DFT results

baddeleyite-type hafnium(IV) oxide, Fe_i defect, charge +3, spin 3/2, about Ci symmetry, nucleus: O with 3 Hf at 2.07 to 2.08 Å, 3.63 Å from the atom with the most spin, mean of 2 alike | DD-PBE0 on HSE06 geometries (remark: the sign means little, as η is near 1) | quadrupole coupling eQVzz/h of ¹⁷O: 0.82 MHz
first intermediate in the aqueous cleavage of the Si-N bond of SiF3-NH2 (a cluster model of silicon nitride) by HF with H3O⁺, 3 further explicit waters, etchant at 1 mol/L, its parts already together, associative path; at this point: adduct | ωB97M-V/SMD//B3LYP-D4 | Si-N Wiberg bond order (bond to the leaving group): 0.49 | intrinsic atomic orbital charge on the central Si: 2.08 e | intrinsic atomic orbital charge on the leaving N: -0.79 e